Computed values

compound & symmetry & system & functional & remark & formation energy [eV] \\
\hline
monoclinic Si$_{5}$Ge$_{4}$Sn & C2 & neutral antisite Sn on the Si sublattice (Sn$_{Si}$) (next to 1 Ge, 2 Si and 1 Sn), 40 atoms per supercell, pure elements as reference & r²SCAN & - & 0.39 \\
Al4PAs3 & Pmn21 & neutral As vacancy (site 3 of 3), 32-atom cell, from the pure elements & GGA-PBEsol & - & 3.73 \\
orthorhombic HgZn$_{5}$S$_{3}$Se$_{3}$ & Pmm2 & neutral missing Se atom (v$_{Se}$) (site 2 of 3), 24 atoms per supercell, pure elements as reference & r²SCAN+D4+SOC & - & 3.56 \\
tetragonal In$_{4}$PAs$_{2}$Sb & P-42m & neutral antisite As on the P sublattice (As$_{P}$), 32 atoms per supercell, pure elements as reference & LDA & doubtful: it includes the strain energy of another functional's geometry & -0.13 \\
cubic AuInSb & F-43m & neutral missing Sb atom (v$_{Sb}$), 48 atoms per supercell, pure elements as reference & r²SCAN+D3(BJ)-ATM+SOC & doubtful & -0.49 \\
SrHfV2O8 & P-3m1 & neutral V interstitial, 36-atom cell, from the pure elements & HSE & doubtful: it includes the strain energy of another functional's geometry & -0.39 \\
triclinic Hg$_{2}$Zn$_{4}$S$_{3}$Se$_{3}$ & P1 & neutral missing Hg atom (v$_{Hg}$) (next to 4 S), 24 atoms per supercell, pure elements as reference & LDA & doubtful: it includes the strain energy of another functional's geometry & 2.74 \\
tetragonal Hf$_{2}$Fe$_{2}$Zn & P4/mbm & neutral missing Hf atom (v$_{Hf}$), 30 atoms per supercell, pure elements as reference & r²SCAN & - & 1.69 \\
tetragonal germanium(IV) selenide & I-42d & neutral antisite Se on the Ge sublattice (Se$_{Ge}$), supercell of 30 atoms, under germanium-rich conditions & PBEsol+D3(BJ) & doubtful: it includes the strain energy of another functional's geometry & 2.32 \\
Pt5S5Se4Te & P3m1 & neutral Pt vacancy (site 5 of 5), 45-atom cell, from the pure elements & TM & doubtful: it includes the strain energy of another functional's geometry & 3.01 \\
tetragonal ScPd$_{5}$In$_{4}$ & P4/mmm & neutral O at an interstitial site (O$_{i}$), 40 atoms per supercell, pure elements as reference & MACE-MPA-0 (machine-learned potential) & - & -3.01 \\
Ag3Te & Pm-3m & neutral Ag vacancy, 32-atom cell, Ag-rich & PET-MAD-S 1.6 (machine-learned potential) & - & 0.06 \\
cubic Hg$_{2}$Zn$_{2}$OF$_{6}$ & Fd-3m & neutral antisite Hg on the Zn sublattice (Hg$_{Zn}$), 44 atoms per supercell, pure elements as reference & PBEsol+D3 & doubtful: it includes the strain energy of another functional's geometry & 3.12 \\
Mn2CrGeS6 & R3 & neutral Mn vacancy (site 1 of 2), 30-atom cell, from the pure elements & MACE-MPA-0 (machine-learned potential) & - & 1.73 \\
tetragonal FeRh$_{2}$S$_{4}$ & I4$_{1}$/amd & neutral C at an interstitial site (C$_{i}$), 28 atoms per supercell, pure elements as reference & MACE-MPA-0 (machine-learned potential) & - & 2.66 \\
hexagonal Hf$_{2}$GeSb & P6$_{3}$/mmc & neutral antisite Ge on the Hf sublattice (Ge$_{Hf}$), 32 atoms per supercell, pure elements as reference & r²SCAN+SOC & doubtful: it includes the strain energy of another functional's geometry & 3.40 \\